Computed values

Compound & Symmetry & System & Theory & Remark & Result & expt. \\
\hline
TiSe$_3$ & #63 & - & rVV10 & - & volume 23 Å³/atom & - \\
Nb$_2$O$_2$IBr$_3$ & #1 & +3% axial strain in the [010] direction & CHGNet 0.3.0+D3(BJ) (machine-learned potential) & doubtful: it relaxed to a cell whose proportions differ from the given one's by over 8% & softest optical mode frequency at q = 0 (negative if unstable) 23.86 cm-1 & - \\
ordered Hf$_{0.5}$Ti$_{0.5}$Se$_2$ & #10 & (100) biaxial strain, ε = -1% & rVV10 & - & volume 24 Å³/atom & - \\
Na3HF2 & Immm & +0.8% uniaxial strain along [001] & DFT-PBEsol & without LO-TO splitting & maximum zone-center phonon frequency (no LO-TO splitting) 798 cm-1 & - \\
AlGa$_3$TeSe$_2$S & #6 & - & rVV10 & - & volume 27 Å³/atom & - \\
rock salt SnTe & - & -1.5% axial strain in the [001] direction & vdW-DF3-opt1 & - & theoretical energy band gap 0.0 eV & unstrained SnTe (Fm-3m): band gap 0.3 eV (0 K) \\
Ca4CdAs & P4/mmm & - & BEEF-vdW & - & softest optical mode frequency at q = 0 (negative if unstable) 51.88 cm-1 & - \\
ZrTi$_2$S$_3$Se$_3$ & #156 & in the unit cell of ZrSn$_2$S$_3$Se$_3$ & rVV10 & - & theoretical energy band gap 0.2 eV & - \\
NiWB$_2$ & #6 & - & DFT-r2SCAN & - & electronic density of states near the Fermi level (within about 0.4 eV) 0.363 states/eV per atom; highest zone-center phonon frequency of the computed cell 751.9 cm-1; mixing enthalpy with respect to Cmcm WB and Cmcm NiB 62.84 meV/atom & - \\
AlGeO$_3$ & #162 & external pressure of 2.5 GPa & DFT-HSE06 & - & theoretical direct gap E$_g$,dir 5.255 eV & - \\
K$_2$HgSiSe$_4$ & #121 & -1.2% axial strain in the [001] direction & DFT-HSE06 & - & theoretical direct gap E$_g$,dir 2.927 eV & - \\
PdNiO$_2$ & #166 & (0001) biaxial strain, ε = +0.5% & DFT-HSE06 & - & softest optical mode frequency at q = 0 (negative if unstable) -355.9 cm-1 & - \\
Mn$_2$CuSi & #123 & - & DFT-PBEsol & - & softest optical mode frequency at q = 0 (negative if unstable) 181.6 cm-1 & - \\
InAl$_3$P$_3$Sb & #25 & +3% (001) biaxial strain, out-of-plane dimension fixed & DFT-HSE06 & without LO-TO splitting & maximum zone-center phonon frequency (no LO-TO splitting) 406 cm-1 & - \\
AuGa$_2$ & #72 & - & DFT-r2SCAN & - & electronic density of states near the Fermi level (within about 0.2 eV) 0.303 states/eV per atom & - \\
Hg2STe & P-4m2 & +3% biaxial strain in the (001) plane, other dimensions held & DFT-r2SCAN & - & energy difference ΔE with respect to the unstrained lattice 16.18 meV/atom; average in-plane stress (tensile positive) 2.637 GPa & - \\
Sr$_2$Fe$_2$OSe$_2$F$_2$ & #139 & external pressure of 12 GPa & OFR2 & - & volume 15 Å³/atom & - \\
HgZn4SeTe4 & R3m & - & DFT-r2SCAN & - & volume 29 Å³/atom & - \\
ZnHgSe2 & Cm & - & DFT (LDA) & - & E$_f$ -0.4 eV/atom & - \\
rhombohedral NaRuF6 & #148 & - & SevenNet-l3i5 (machine-learned potential) & doubtful: it relaxed to a cell whose proportions differ from the given one's by over 8% & bulk modulus B 4 GPa & - \\
Ti$_6$Ga$_2$N & #164 & - & PET-OMat-S (machine-learned potential) & - & elastic stiffness constant C$_{44}$ 69.41 GPa; polycrystalline Poisson's ratio ν (Hill average) 0.277; longitudinal wave velocity of the polycrystalline aggregate 6.417 km s⁻¹; shear sound speed (polycrystalline) 3.564 km s⁻¹; θ$_D$ from the mean sound velocity 480.2 K & - \\
Rh2ZnB2 & I4/mmm & - & r2SCAN-L & - & electronic density of states near the Fermi level (within about 0.2 eV) 0.251 states/eV per atom & - \\
CsKH2I4 & I422 & - & vdW-DF-cx & - & elastic stiffness constant C$_{13}$ 7.57 GPa; elastic stiffness constant C$_{33}$ 13.01 GPa; elastic stiffness constant C$_{44}$ 1.08 GPa; polycrystalline Poisson's ratio ν (Hill average) 0.374; longitudinal wave velocity of the polycrystalline aggregate 2.036 km s⁻¹; shear sound speed (polycrystalline) 0.914 km s⁻¹ & - \\
HfPtNi$_2$ & #123 & - & DFT-HSE06 & - & softest optical mode frequency at q = 0 (negative if unstable) 106.4 cm-1 & - \\
SrCP$_2$ & #166 & - & PET-OMAD-S (machine-learned potential) & without LO-TO splitting & maximum zone-center phonon frequency (no LO-TO splitting) 1266 cm-1 & - \\
monoclinic HfMo$_2$O$_8$ & #15 & +2% (001) biaxial strain, out-of-plane dimension fixed & DFT-PBEsol & - & energy difference ΔE with respect to the unstrained lattice 7.858 meV/atom; average in-plane stress (tensile positive) 4.682 GPa & - \\
Ta4NiIr7 & C2/m & - & DFT-r2SCAN & - & calculated density 19.66 g/cc; nearest-neighbor distance averaged over all atoms 2.690 Å; lattice parameter a 7.870 Å; lattice parameter b 7.610 Å; c-axis length 6.316 Å; β angle of the conventional unit cell 108.1 ° & - \\
La$_3$HF$_2$Cl$_6$ & #8 & - & HSE06+D3(BJ) & - & theoretical energy band gap 5.6 eV & - \\
fluorite-type PtAl$_2$ & - & +3.38% [001]/[110] shear strain & DFT-HSE06 & - & electronic density of states near the Fermi level (within about 0.2 eV) 0.337 states/eV per atom; mean Fermi velocity ⟨v$_F$⟩ 11.58 10⁵ m/s; energy difference ΔE with respect to the unstrained lattice 4.385 meV/atom; σ$_{shear}$ 2.020 GPa & - \\
CaSn2 & P-3m1 & - & vdW-DF2 & - & theoretical energy band gap 0.0 eV & - \\
NiCuIn4 & P4/mmm & - & PBEsol+DMFT & - & largest lasting magnetic moment of any d shell in the paramagnetic regime 0.044 Bohr magnetons; max. instantaneous d moment 0.947 Bohr magnetons; quasiparticle mass renormalisation 1.073 & - \\
Ag2CdSiSTe3 & Cm & - & DFT-PBEsol & - & E$_f$ -0.2 eV/atom & - \\